Calculated properties

- zincblende SiC, Cu at the C position, q = +2, 1 unpaired spin, without phonon-carrier scattering: HSE06 (partly with r2SCAN force constants) + T-matrix and Boltzmann transport (remark: the same calculation in r2SCAN missed its lab check on dopants that give free carriers; the defect's scattering is probably a little low; leaves out scattering by the defect's spin or reorientation; may not be converged in the phonon mesh; rough, as it's largely extrapolated to long waves; rough, as its electronic state depends on the k-points) phonon thermal conductivity at 300 K and a defect density of 1 × 10²¹ cm⁻³ 42.1 W m⁻¹ K⁻¹